Calculated properties

RPBE run on Ge3Sn [P3m1], neutral Sn_i, Ge-rich limit, 32-atom supercell (remark: doubtful: it includes the strain energy of another functional's geometry) finished: formation energy E_f = 1.04 eV